compound, case, theory, remark, result
clean Pt(111), "ordered monolayer of the sulfonic acid C8H18O3S (R-SO3H → RSO3* + ½ H2, R = octyl), 3.75 molecules per nm², 1 per cell", BEEF-vdW on rev-vdW-DF2 geometries, not checked against measurements, grafting energy per molecule from the vapour onto the ungrafted surface (favourable when negative) -0.59 eV; work function of the bare surface 5.92 eV
unfunctionalized RuAl(110), "ordered monolayer of the carboxylic acid C12H22O2 (R-COOH → RCOO* + ½ H2, R = undec-10-enyl), 5.32 molecules per nm², 2 per cell", optB88-vdW on rev-vdW-DF2 geometries, not checked against measurements; r2SCAN+rVV10's magnetism here may be an artefact, grafting energy per molecule from the vapour onto the ungrafted surface (favourable when negative) -2.71 eV
clean Ta(110), "ordered monolayer of the amine C18H39N (R-NH2 → RNH2*, R = octadecyl), 5.21 molecules per nm², 2 per cell", r²SCAN+rVV10 on rev-vdW-DF2 geometries, not checked against measurements, grafting energy per molecule from the vapour onto the ungrafted surface (favourable when negative) -2.46 eV; work function of the bare surface 5.00 eV
bare rutile TiO2(110), "ordered monolayer of the alcohol C12H26O (R-OH → RO* + H*, R = dodecyl, H* on a surface anion), 3.49 molecules per nm², 2 per cell", rev-vdW-DF2, "not checked against measurements; sensitive to the slab's thickness; protons moved, so the layer isn't quite the equation's product", grafting energy per molecule from the vapour onto the ungrafted surface (favourable when negative) -2.13 eV; reaction energy per unit area relative to the uncoated surface and gas-phase molecules (negative = favorable) -7.4 eV/nm²
pristine (10-10) surface of wurtzite ZnO, "ordered monolayer of the phosphonic acid C11H25O3P (R-PO(OH)2 → RPO3H* + H*, R = undecyl, H* on a surface anion), 2.39 molecules per nm², 2 per cell", r²SCAN+rVV10 on rev-vdW-DF2 geometries, "not checked against measurements; protons moved, so the layer isn't quite the equation's product", grafting energy per molecule from the vapour onto the ungrafted surface (favourable when negative) -4.27 eV
bare Ni(111), "ordered monolayer of the phosphonic acid C6H7O3P (R-PO(OH)2 → RPO3H* + ½ H2, R = phenyl), 3.21 molecules per nm², 1 per cell", r²SCAN+rVV10 on rev-vdW-DF2 geometries, not checked against measurements, grafting energy per molecule from the vapour onto the ungrafted surface (favourable when negative) -2.18 eV; work function of the bare surface 5.04 eV
bare W(110), "ordered monolayer of the thiol C6H6S (R-SH → RS* + ½ H2, R = phenyl), 4.04 molecules per nm², 2 per cell", rev-vdW-DF2, "not checked against measurements; a ring has leant over, and binds through its carbons", grafting energy per molecule from the vapour onto the ungrafted surface (favourable when negative) -2.78 eV; reaction energy per unit area relative to the uncoated surface and gas-phase molecules (negative = favorable) -11.2 eV/nm²
clean Al(111), "ordered monolayer of the alcohol C18H38O (R-OH → RO* + ½ H2, R = octadecyl), 4.15 molecules per nm², 2 per cell", optB88-vdW on rev-vdW-DF2 geometries, not checked against measurements; a thicker slab binds a little more weakly, grafting energy per molecule from the vapour onto the ungrafted surface (favourable when negative) -3.33 eV
bare NiAl(110), "ordered monolayer of the carboxylic acid C11H5F17O2 (R-COOH → RCOO* + ½ H2, R = 1H,1H,2H,2H-perfluorodecyl), 3.46 molecules per nm², 2 per cell", BEEF-vdW on rev-vdW-DF2 geometries, not checked against measurements, grafting energy per molecule from the vapour onto the ungrafted surface (favourable when negative) -2.21 eV; work function of the bare surface 4.91 eV
clean Au(111), "ordered monolayer of the amine C10H6F17N (R-NH2 → RNH2*, R = 1H,1H,2H,2H-perfluorodecyl), 2.29 molecules per nm², 1 per cell", optB88-vdW on rev-vdW-DF2 geometries, not checked against measurements; without the herringbone reconstruction, grafting energy per molecule from the vapour onto the ungrafted surface (favourable when negative) -1.82 eV
clean Ir(111), "ordered monolayer of the thiol C12H23F3S (R-SH → RS* + ½ H2, R = 12,12,12-trifluorododecyl), 3.93 molecules per nm², 1 per cell", r²SCAN+rVV10 on rev-vdW-DF2 geometries, not checked against measurements; a thicker slab probably binds a little more strongly, grafting energy per molecule from the vapour onto the ungrafted surface (favourable when negative) -3.01 eV
bare rutile SnO2(110), "ordered monolayer of the phosphonic acid C10H6F17O3P (R-PO(OH)2 → RPO3H* + H*, R = 1H,1H,2H,2H-perfluorodecyl, H* on a surface anion), 2.33 molecules per nm², 1 per cell", BEEF-vdW on rev-vdW-DF2 geometries, "not checked against measurements; sensitive to the slab's thickness; protons moved, so the layer isn't quite the equation's product", grafting energy per molecule from the vapour onto the ungrafted surface (favourable when negative) -3.95 eV
clean Re(0001), "ordered monolayer of the thiol C10H5F17S (R-SH → RS* + ½ H2, R = 1H,1H,2H,2H-perfluorodecyl), 2.54 molecules per nm², 1 per cell", r²SCAN+rVV10 on rev-vdW-DF2 geometries, not checked against measurements, grafting energy per molecule from the vapour onto the ungrafted surface (favourable when negative) -2.97 eV; work function of the bare surface 5.18 eV
clean Ag(111), "ordered monolayer of the sulfonic acid C12H26O3S (R-SO3H → RSO3* + ½ H2, R = dodecyl), 3.47 molecules per nm², 1 per cell", BEEF-vdW on rev-vdW-DF2 geometries, not checked against measurements, grafting energy per molecule from the vapour onto the ungrafted surface (favourable when negative) -1.34 eV; work function of the bare surface 4.68 eV
"bare tetragonal SrTiO3(001), TiO2-ended", "ordered monolayer of the alcohol C18H38O (R-OH → RO* + H*, R = octadecyl, H* on a surface anion), 3.3 molecules per nm², 1 per cell", BEEF-vdW on rev-vdW-DF2 geometries, not checked against measurements, grafting energy per molecule from the vapour onto the ungrafted surface (favourable when negative) -2.47 eV
unfunctionalized GaN(10-10), "ordered monolayer of the thiol C4H10S (R-SH → RS* + H*, R = butyl, H* on a surface anion), 3.04 molecules per nm², 1 per cell", optB88-vdW on rev-vdW-DF2 geometries, not checked against measurements, grafting energy per molecule from the vapour onto the ungrafted surface (favourable when negative) -3.19 eV
"bare WC(0001), ending in W", "ordered monolayer of the phosphonic acid C6H7O3P (R-PO(OH)2 → RPO3H* + ½ H2, R = phenyl), 3.42 molecules per nm², 1 per cell", rev-vdW-DF2, not checked against measurements, grafting energy per molecule from the vapour onto the ungrafted surface (favourable when negative) -2.90 eV; reaction energy per unit area relative to the uncoated surface and gas-phase molecules (negative = favorable) -9.9 eV/nm²; work function of the bare surface 5.10 eV
clean Nb(110), "ordered monolayer of the phosphonic acid C12H27O3P (R-PO(OH)2 → RPO3H* + ½ H2, R = dodecyl), 5.21 molecules per nm², 2 per cell", r²SCAN+rVV10 on rev-vdW-DF2 geometries, not checked against measurements, grafting energy per molecule from the vapour onto the ungrafted surface (favourable when negative) -4.20 eV; work function of the bare surface 4.67 eV
bare AlN(10-10), "ordered monolayer of the thiol C7H8S (R-SH → RS* + H*, R = benzyl, H* on a surface anion), 4.32 molecules per nm², 2 per cell", optB88-vdW on rev-vdW-DF2 geometries, not checked against measurements, grafting energy per molecule from the vapour onto the ungrafted surface (favourable when negative) -3.53 eV
clean Ta-terminated θ-TaN(0001), "ordered monolayer of the carboxylic acid C19H38O2 (R-COOH → RCOO* + ½ H2, R = octadecyl), 3.84 molecules per nm², 2 per cell", rev-vdW-DF2, "not checked against measurements; the uncoated surface has a lower, rebuilt form; a carboxylate has bent over, and binds through its carbon too; a packing with broken molecules is lower, so the layer may not last", grafting energy per molecule from the vapour onto the ungrafted surface (favourable when negative) -4.70 eV; reaction energy per unit area relative to the uncoated surface and gas-phase molecules (negative = favorable) -18.1 eV/nm²
clean Ru(10-10), "ordered monolayer of the phosphonic acid C4H11O3P (R-PO(OH)2 → RPO3H* + ½ H2, R = butyl), 3.49 molecules per nm², 2 per cell", rev-vdW-DF2, not checked against measurements, grafting energy per molecule from the vapour onto the ungrafted surface (favourable when negative) -2.59 eV; reaction energy per unit area relative to the uncoated surface and gas-phase molecules (negative = favorable) -9.1 eV/nm²; work function of the bare surface 5.04 eV
unfunctionalized TiN(100), "ordered monolayer of the thiol C11H25NS (R-SH → RS* + ½ H2, R = 11-aminoundecyl), 3.74 molecules per nm², 1 per cell", optB88-vdW on rev-vdW-DF2 geometries, not checked against measurements, grafting energy per molecule from the vapour onto the ungrafted surface (favourable when negative) -2.55 eV
clean Cu(100), "ordered monolayer of C6H6O (R-OH → RO* + ½ H2, R = phenyl), 3.94 molecules per nm², 2 per cell", r²SCAN+rVV10 on rev-vdW-DF2 geometries, not checked against measurements, grafting energy per molecule from the vapour onto the ungrafted surface (favourable when negative) -1.09 eV; work function of the bare surface 4.66 eV
clean Rh(111), "ordered monolayer of the carboxylic acid C13H23F3O2 (R-COOH → RCOO* + ½ H2, R = 12,12,12-trifluorododecyl), 4.02 molecules per nm², 1 per cell", r²SCAN+rVV10 on rev-vdW-DF2 geometries, not checked against measurements, grafting energy per molecule from the vapour onto the ungrafted surface (favourable when negative) -2.09 eV; work function of the bare surface 5.24 eV